Within LAK + Boltzmann transport with a constant relaxation time, IrZr in Cmcm, No. 63 (relaxed using the r2SCAN functional, a the shortest axis and b the longest) (remark: the same calculation in r2SCAN missed its lab check on Hall coefficients for a constant mean free path; a component's sign depends on the scattering that is assumed; so anisotropic that a polycrystal's value can lie far from the mean) is found to have an ordinary Hall coefficient R0 at 295 K in a weak field parallel to a (negative for electron-like carriers) of 15.5 ×10⁻¹⁰ m³/C, an ordinary low-field Hall coefficient RH for B ∥ b at 295 K (negative for electrons) of -0.204 ×10⁻¹⁰ m³/C, a low-field ordinary Hall coeff. (295 K, B ∥ c, n-type negative) of 2.30 ×10⁻¹⁰ m³/C and a low-field ordinary Hall constant at 295 K, averaged over field directions (positive if hole-like) of 5.88 ×10⁻¹⁰ m³/C.
Within PBEsol + Boltzmann transport with a constant relaxation time, LaIrIn5 in P4/mmm (r2SCAN structure) (remark: the same calculation in r2SCAN missed its lab check on Hall coefficients for a constant mean free path) is found to have an ordinary Hall coefficient R0 at 295 K in a weak field parallel to a (negative for electron-like carriers) of 0.831 ×10⁻¹⁰ m³/C, a low-field ordinary Hall coeff. (295 K, B ∥ c, n-type negative) of -4.23 ×10⁻¹⁰ m³/C and a low-field ordinary Hall constant at 295 K, averaged over field directions (positive if hole-like) of -0.857 ×10⁻¹⁰ m³/C.
NbO in Pm3̄m, No. 221 (after r2SCAN structural relaxation) was studied in HSE06 + Boltzmann transport with a constant mean free path (remark: the same calculation in r2SCAN missed its lab check; the mean Hall coefficient's sign depends on the scattering that is assumed), where its ordinary RH (295 K, B → 0) equals -0.147 ×10⁻¹⁰ m³/C.
Rh₂Si in Pnma, No. 62 (geometry optimized at the r²SCAN level, axis convention b < a < c) was studied in LAK + Boltzmann transport with a constant relaxation time (remark: the same calculation in r2SCAN missed its lab check on Hall coefficients for a constant mean free path), where its ordinary Hall coefficient R0 at 295 K in a weak field parallel to a (negative for electron-like carriers) equals 0.678 ×10⁻¹⁰ m³/C, its ordinary low-field Hall coefficient RH for B ∥ b at 295 K (negative for electrons) equals -2.59 ×10⁻¹⁰ m³/C, its low-field ordinary Hall coeff. (295 K, B ∥ c, n-type negative) equals -2.92 ×10⁻¹⁰ m³/C and its low-field ordinary Hall constant at 295 K, averaged over field directions (positive if hole-like) equals -1.61 ×10⁻¹⁰ m³/C.
Mg₂Sr Laves phase (after r2SCAN structural relaxation) was studied in PBEsol + Boltzmann transport with a constant mean free path (remark: the same calculation in r2SCAN missed its lab check), where its ordinary Hall coefficient R0 at 295 K in a weak field parallel to a (negative for electron-like carriers) equals 9.92 ×10⁻¹⁰ m³/C, its low-field ordinary Hall coeff. (295 K, B ∥ c, n-type negative) equals 3.77 ×10⁻¹⁰ m³/C and its low-field ordinary Hall constant at 295 K, averaged over field directions (positive if hole-like) equals 7.87 ×10⁻¹⁰ m³/C.
Within LAK + Boltzmann transport with a constant relaxation time, Hg₂Sn₂Sr in C2/m, No. 12 (r2SCAN-relaxed structure, b < c < a) (remark: the same calculation in r2SCAN missed its lab check on Hall coefficients for a constant mean free path; a component's sign depends on the scattering that is assumed) is found to have a low-field ordinary Hall constant at 295 K, averaged over field directions (positive if hole-like) of -0.607 ×10⁻¹⁰ m³/C.
AlLu₂Si₂ in Immm, No. 71 (r2SCAN-relaxed structure, a < b < c) was studied in r2SCAN+SOC + Boltzmann transport with a constant relaxation time (remark: the same calculation in r2SCAN missed its lab check on Hall coefficients for a constant mean free path; so anisotropic that a polycrystal's value can lie far from the mean), where its ordinary Hall coefficient R0 at 295 K in a weak field parallel to a (negative for electron-like carriers) equals 3.78 ×10⁻¹⁰ m³/C, its ordinary low-field Hall coefficient RH for B ∥ b at 295 K (negative for electrons) equals 6.53 ×10⁻¹⁰ m³/C, its low-field ordinary Hall coeff. (295 K, B ∥ c, n-type negative) equals 2.06 ×10⁻¹⁰ m³/C and its low-field ordinary Hall constant at 295 K, averaged over field directions (positive if hole-like) equals 4.12 ×10⁻¹⁰ m³/C.
Within HSE06 + Boltzmann transport with a constant mean free path, MoSn₂ in P6₂22, No. 180 (after r2SCAN structural relaxation) (remark: the same calculation in r2SCAN missed its lab check; so anisotropic that a polycrystal's value can lie far from the mean) is found to have an ordinary Hall coefficient R0 at 295 K in a weak field parallel to a (negative for electron-like carriers) of 14.0 ×10⁻¹⁰ m³/C, a low-field ordinary Hall coeff. (295 K, B ∥ c, n-type negative) of -12.2 ×10⁻¹⁰ m³/C and a low-field ordinary Hall constant at 295 K, averaged over field directions (positive if hole-like) of 5.26 ×10⁻¹⁰ m³/C.
Zr3Al2 in P42/mnm (r2SCAN structure) was studied in r2SCAN + Boltzmann transport with a constant relaxation time (remark: this method missed its lab check on Hall coefficients for a constant mean free path; so anisotropic that a polycrystal's value can lie far from the mean), where its ordinary Hall coefficient R0 at 295 K in a weak field parallel to a (negative for electron-like carriers) equals 1.12 ×10⁻¹⁰ m³/C, its low-field ordinary Hall coeff. (295 K, B ∥ c, n-type negative) equals 5.31 ×10⁻¹⁰ m³/C and its low-field ordinary Hall constant at 295 K, averaged over field directions (positive if hole-like) equals 2.52 ×10⁻¹⁰ m³/C.
CRh₃Y in Pm3̄m, No. 221 (after r2SCAN structural relaxation) was studied in r2SCAN + Boltzmann transport with a constant mean free path (remark: this method missed its lab check; the mean Hall coefficient's sign depends on the scattering that is assumed; the bands' parts of the mean Hall coefficient nearly cancel, so unequal scattering could change even its sign), where its ordinary RH (295 K, B → 0) equals -10.6 ×10⁻¹⁰ m³/C.
Ga₅Rh₃ in P1̄, No. 2 (r2SCAN-relaxed structure, a < b < c) was studied in r2SCAN+SOC + Boltzmann transport with a constant relaxation time (remark: the same calculation in r2SCAN missed its lab check on Hall coefficients for a constant mean free path; a component's sign depends on the scattering that is assumed), where its low-field ordinary Hall constant at 295 K, averaged over field directions (positive if hole-like) equals 25.4 ×10⁻¹⁰ m³/C.
Within r2SCAN+SOC + Boltzmann transport with a constant relaxation time, Mo2SbS2 in P21/m (r2SCAN structure, axes b < a < c) (remark: the same calculation in r2SCAN missed its lab check on Hall coefficients for a constant mean free path; so anisotropic that a polycrystal's value can lie far from the mean) is found to have a low-field ordinary Hall constant at 295 K, averaged over field directions (positive if hole-like) of 1.89 ×10⁻¹⁰ m³/C.
Ni₉Ti₂Zr in R3̄m, No. 166 (after r2SCAN structural relaxation) was studied in PBEsol + Boltzmann transport with a constant mean free path (remark: the same calculation in r2SCAN missed its lab check; the mean Hall coefficient's sign depends on the scattering that is assumed; so anisotropic that a polycrystal's value can lie far from the mean), where its ordinary Hall coefficient R0 at 295 K in a weak field parallel to a (negative for electron-like carriers) equals -13.5 ×10⁻¹⁰ m³/C, its low-field ordinary Hall coeff. (295 K, B ∥ c, n-type negative) equals 20.0 ×10⁻¹⁰ m³/C and its low-field ordinary Hall constant at 295 K, averaged over field directions (positive if hole-like) equals -2.33 ×10⁻¹⁰ m³/C.
RhSnZr in P6̄2c, No. 190 (after r2SCAN structural relaxation) was studied in r2SCAN + Boltzmann transport with a constant mean free path (remark: this method missed its lab check; so anisotropic that a polycrystal's value can lie far from the mean), where its ordinary Hall coefficient R0 at 295 K in a weak field parallel to a (negative for electron-like carriers) equals -9.00 ×10⁻¹⁰ m³/C, its low-field ordinary Hall coeff. (295 K, B ∥ c, n-type negative) equals -20.0 ×10⁻¹⁰ m³/C and its low-field ordinary Hall constant at 295 K, averaged over field directions (positive if hole-like) equals -12.7 ×10⁻¹⁰ m³/C.
L12 GeNi₃ in Pm3̄m, No. 221 (after r2SCAN structural relaxation) was studied in r2SCAN + Boltzmann transport with a constant relaxation time (remark: this method missed its lab check on Hall coefficients for a constant mean free path; the mean Hall coefficient's sign depends on the scattering that is assumed), where its ordinary RH (295 K, B → 0) equals -8.86 ×10⁻¹⁰ m³/C.
Within PBEsol + Boltzmann transport with a constant mean free path, Cu₄Ge₄Sc₃ in Immm, No. 71 (r2SCAN-relaxed structure, a < b < c) (remark: the same calculation in r2SCAN missed its lab check; a component's sign depends on the scattering that is assumed; so anisotropic that a polycrystal's value can lie far from the mean) is found to have an ordinary Hall coefficient R0 at 295 K in a weak field parallel to a (negative for electron-like carriers) of 9.73 ×10⁻¹⁰ m³/C, an ordinary low-field Hall coefficient RH for B ∥ b at 295 K (negative for electrons) of 3.60 ×10⁻¹⁰ m³/C, a low-field ordinary Hall coeff. (295 K, B ∥ c, n-type negative) of 12.0 ×10⁻¹⁰ m³/C and a low-field ordinary Hall constant at 295 K, averaged over field directions (positive if hole-like) of 8.44 ×10⁻¹⁰ m³/C.
Within PBEsol + Boltzmann transport with a constant relaxation time, WC-type NNb (after r2SCAN structural relaxation) (remark: the same calculation in r2SCAN missed its lab check on Hall coefficients for a constant mean free path) is found to have an ordinary Hall coefficient R0 at 295 K in a weak field parallel to a (negative for electron-like carriers) of 57.2 ×10⁻¹⁰ m³/C, a low-field ordinary Hall coeff. (295 K, B ∥ c, n-type negative) of 29.7 ×10⁻¹⁰ m³/C and a low-field ordinary Hall constant at 295 K, averaged over field directions (positive if hole-like) of 48.0 ×10⁻¹⁰ m³/C.
In₂IrSr in Cmcm, No. 63 (relaxed using the r2SCAN functional, a the shortest axis and b the longest) was studied in LAK + Boltzmann transport with a constant relaxation time (remark: the same calculation in r2SCAN missed its lab check on Hall coefficients for a constant mean free path; the mean Hall coefficient's sign depends on the scattering that is assumed; so anisotropic that a polycrystal's value can lie far from the mean), where its ordinary Hall coefficient R0 at 295 K in a weak field parallel to a (negative for electron-like carriers) equals -1.33 ×10⁻¹⁰ m³/C, its ordinary low-field Hall coefficient RH for B ∥ b at 295 K (negative for electrons) equals 1.79 ×10⁻¹⁰ m³/C, its low-field ordinary Hall coeff. (295 K, B ∥ c, n-type negative) equals 1.47 ×10⁻¹⁰ m³/C and its low-field ordinary Hall constant at 295 K, averaged over field directions (positive if hole-like) equals 0.645 ×10⁻¹⁰ m³/C.
Hf₅P₇Pd₉ in Amm2, No. 38 (relaxed using the r2SCAN functional, a the shortest axis and b the longest) was studied in LAK + Boltzmann transport with a constant relaxation time (remark: the same calculation in r2SCAN missed its lab check on Hall coefficients for a constant mean free path; so anisotropic that a polycrystal's value can lie far from the mean), where its ordinary Hall coefficient R0 at 295 K in a weak field parallel to a (negative for electron-like carriers) equals -15.0 ×10⁻¹⁰ m³/C, its ordinary low-field Hall coefficient RH for B ∥ b at 295 K (negative for electrons) equals -0.599 ×10⁻¹⁰ m³/C, its low-field ordinary Hall coeff. (295 K, B ∥ c, n-type negative) equals 24.2 ×10⁻¹⁰ m³/C and its low-field ordinary Hall constant at 295 K, averaged over field directions (positive if hole-like) equals 2.88 ×10⁻¹⁰ m³/C.
Within r2SCAN + Boltzmann transport with a constant mean free path, C₂LaNi in Amm2, No. 38 (r2SCAN-relaxed structure, a < b < c) (remark: this method missed its lab check; a component's sign depends on the scattering that is assumed; so anisotropic that a polycrystal's value can lie far from the mean) is found to have an ordinary Hall coefficient R0 at 295 K in a weak field parallel to a (negative for electron-like carriers) of 4.05 ×10⁻¹⁰ m³/C, an ordinary low-field Hall coefficient RH for B ∥ b at 295 K (negative for electrons) of -1.56 ×10⁻¹⁰ m³/C, a low-field ordinary Hall coeff. (295 K, B ∥ c, n-type negative) of -0.866 ×10⁻¹⁰ m³/C and a low-field ordinary Hall constant at 295 K, averaged over field directions (positive if hole-like) of 0.539 ×10⁻¹⁰ m³/C.
Within r2SCAN+SOC + Boltzmann transport with a constant relaxation time, CaGe₂Li in Pnma, No. 62 (geometry optimized at the r²SCAN level, axis convention b < a < c) (remark: the same calculation in r2SCAN missed its lab check on Hall coefficients for a constant mean free path; so anisotropic that a polycrystal's value can lie far from the mean) is found to have an ordinary Hall coefficient R0 at 295 K in a weak field parallel to a (negative for electron-like carriers) of 4.91 ×10⁻¹⁰ m³/C, an ordinary low-field Hall coefficient RH for B ∥ b at 295 K (negative for electrons) of 14.5 ×10⁻¹⁰ m³/C, a low-field ordinary Hall coeff. (295 K, B ∥ c, n-type negative) of 5.32 ×10⁻¹⁰ m³/C and a low-field ordinary Hall constant at 295 K, averaged over field directions (positive if hole-like) of 8.23 ×10⁻¹⁰ m³/C.
Within r2SCAN+SOC + Boltzmann transport with a constant mean free path, beta-Mn-type Al₂CMo₃ (after r2SCAN structural relaxation) (remark: the same calculation in r2SCAN missed its lab check) is found to have an ordinary RH (295 K, B → 0) of 8.03 ×10⁻¹⁰ m³/C.
CaHg₃ in P6₃/mmc, No. 194 (after r2SCAN structural relaxation) was studied in HSE06 + Boltzmann transport with a constant mean free path (remark: the same calculation in r2SCAN missed its lab check; a component's sign depends on the scattering that is assumed), where its ordinary Hall coefficient R0 at 295 K in a weak field parallel to a (negative for electron-like carriers) equals -2.49 ×10⁻¹⁰ m³/C, its low-field ordinary Hall coeff. (295 K, B ∥ c, n-type negative) equals 0.518 ×10⁻¹⁰ m³/C and its low-field ordinary Hall constant at 295 K, averaged over field directions (positive if hole-like) equals -1.49 ×10⁻¹⁰ m³/C.
B₂C₂Lu in P4/mbm, No. 127 (after r2SCAN structural relaxation) was studied in r2SCAN + Boltzmann transport with a constant relaxation time (remark: this method missed its lab check on Hall coefficients for a constant mean free path), where its ordinary Hall coefficient R0 at 295 K in a weak field parallel to a (negative for electron-like carriers) equals -2.39 ×10⁻¹⁰ m³/C, its low-field ordinary Hall coeff. (295 K, B ∥ c, n-type negative) equals -2.84 ×10⁻¹⁰ m³/C and its low-field ordinary Hall constant at 295 K, averaged over field directions (positive if hole-like) equals -2.54 ×10⁻¹⁰ m³/C.
Within PBEsol + Boltzmann transport with a constant mean free path, In4PbBi3 in I4/mcm (r2SCAN structure) (remark: the same calculation in r2SCAN missed its lab check; without dispersion, so weakly bound layers or chains may lie too far apart; so anisotropic that a polycrystal's value can lie far from the mean) is found to have an ordinary Hall coefficient R0 at 295 K in a weak field parallel to a (negative for electron-like carriers) of 8.74 ×10⁻¹⁰ m³/C, a low-field ordinary Hall coeff. (295 K, B ∥ c, n-type negative) of 3.52 ×10⁻¹⁰ m³/C and a low-field ordinary Hall constant at 295 K, averaged over field directions (positive if hole-like) of 7.00 ×10⁻¹⁰ m³/C.
TaIrSi in Pnma (r2SCAN structure, axes b < a < c) was studied in r2SCAN + Boltzmann transport with a constant mean free path (remark: this method missed its lab check; a component's sign depends on the scattering that is assumed; the bands' parts of the mean Hall coefficient nearly cancel, so unequal scattering could change even its sign), where its ordinary Hall coefficient R0 at 295 K in a weak field parallel to a (negative for electron-like carriers) equals 0.574 ×10⁻¹⁰ m³/C, its ordinary low-field Hall coefficient RH for B ∥ b at 295 K (negative for electrons) equals 2.52 ×10⁻¹⁰ m³/C, its low-field ordinary Hall coeff. (295 K, B ∥ c, n-type negative) equals -11.6 ×10⁻¹⁰ m³/C and its low-field ordinary Hall constant at 295 K, averaged over field directions (positive if hole-like) equals -2.82 ×10⁻¹⁰ m³/C.
Within HSE06 + Boltzmann transport with a constant mean free path, Cu₃P in P6₃cm, No. 185 (after r2SCAN structural relaxation) (remark: the same calculation in r2SCAN missed its lab check; a component's sign depends on the scattering that is assumed) is found to have an ordinary Hall coefficient R0 at 295 K in a weak field parallel to a (negative for electron-like carriers) of 39.6 ×10⁻¹⁰ m³/C, a low-field ordinary Hall coeff. (295 K, B ∥ c, n-type negative) of 150 ×10⁻¹⁰ m³/C and a low-field ordinary Hall constant at 295 K, averaged over field directions (positive if hole-like) of 76.3 ×10⁻¹⁰ m³/C.
Ge₅Ir₃Y₂ in Ibam, No. 72 (r2SCAN-relaxed structure, c < a < b) was studied in HSE06 + Boltzmann transport with a constant mean free path (remark: the same calculation in r2SCAN missed its lab check), where its ordinary Hall coefficient R0 at 295 K in a weak field parallel to a (negative for electron-like carriers) equals 1.48 ×10⁻¹⁰ m³/C, its ordinary low-field Hall coefficient RH for B ∥ b at 295 K (negative for electrons) equals -0.349 ×10⁻¹⁰ m³/C, its low-field ordinary Hall coeff. (295 K, B ∥ c, n-type negative) equals 9.58 ×10⁻¹⁰ m³/C and its low-field ordinary Hall constant at 295 K, averaged over field directions (positive if hole-like) equals 3.57 ×10⁻¹⁰ m³/C.
Within r2SCAN + Boltzmann transport with a constant mean free path, Heusler CuNi₂Sb (after r2SCAN structural relaxation) (remark: this method missed its lab check; the lattice has imaginary phonons at 295 K in one or more functionals) is found to have an ordinary RH (295 K, B → 0) of 0.563 ×10⁻¹⁰ m³/C.
Ca₂InPd₂ in C2/c, No. 15 (r2SCAN-relaxed structure, b < c < a) was studied in r2SCAN + Boltzmann transport with a constant relaxation time (remark: this method missed its lab check on Hall coefficients for a constant mean free path; the mean Hall coefficient's sign depends on the scattering that is assumed), where its low-field ordinary Hall constant at 295 K, averaged over field directions (positive if hole-like) equals -3.44 ×10⁻¹⁰ m³/C.
HfSn in P2₁3, No. 198 (after r2SCAN structural relaxation) was studied in r2SCAN + Boltzmann transport with a constant mean free path (remark: this method missed its lab check; the lattice has imaginary phonons at 295 K in one or more functionals), where its ordinary RH (295 K, B → 0) equals 1.95 ×10⁻¹⁰ m³/C.
Within r2SCAN + Boltzmann transport with a constant relaxation time, Pd₂SiY in Pnma, No. 62 (r2SCAN-relaxed structure, c < b < a) (remark: this method missed its lab check on Hall coefficients for a constant mean free path; so anisotropic that a polycrystal's value can lie far from the mean) is found to have an ordinary Hall coefficient R0 at 295 K in a weak field parallel to a (negative for electron-like carriers) of -11.1 ×10⁻¹⁰ m³/C, an ordinary low-field Hall coefficient RH for B ∥ b at 295 K (negative for electrons) of 2.53 ×10⁻¹⁰ m³/C, a low-field ordinary Hall coeff. (295 K, B ∥ c, n-type negative) of -6.27 ×10⁻¹⁰ m³/C and a low-field ordinary Hall constant at 295 K, averaged over field directions (positive if hole-like) of -4.95 ×10⁻¹⁰ m³/C.